At the DFT-r2SCAN level, a neutral Mg vacancy in Au3Mg2 (P-3m1) (30-atom cell) shows a mean density of states in a window of roughly ±0.4 eV centred on EF of 0.296 states/eV per atom.